Compound & System & Method & Remark & H/D KIE for the forward step at 125 °C & H/D KIE for the forward step at 400 °C \\
\hline
unsaturated Ga bond with As_2O back-bonds near the interface of Al$_{2}$O$_{3}$ on cation-terminated In$_{0.5}$Ga$_{0.5}$As(001) & 0.5 Å into the In0.5Ga0.5As from interface 2, the lower cation-terminated (001) face of In0.5Ga0.5As against Al2O3, total charge 0, reaction: Ga-H → bare Ga + H on a nearby anion & r2SCAN + harmonic transition-state theory & one path at one site in one model; only H's modes are counted; no tunnelling; not checked against measurements & 2.0 & 1.6 \\
V_N defect in the interface region of HfO$_{2}$ on GaN(0001) & 0.9 Å into the GaN from interface 2, the N face, (000-1), of GaN against HfO2, total charge +2, reaction: H in the N vacancy → the vacancy + H on a nearby anion & r2SCAN + harmonic transition-state theory & one path at one site in one model; only H's modes are counted; no tunnelling; not checked against measurements & 1.7 & 1.5 \\